Simulation summary

We ran WC on Ge₇C [P-43m, no. 215] (remark: doubtful: it includes the strain energy of another functional's geometry) and found that its ΔE_mix vs. Fd-3m C and Fd-3m Ge is 303.6 meV per atom.